First-principles data

[revTPSS] IrRu₂CoSc₂ (C2/m, no. 12) (remark: doubtful: it includes the strain energy of another functional's geometry): energy of mixing from Sc2Ru3Ir and Sc2Co3Ir in the R-3m structure = -4.589 meV/atom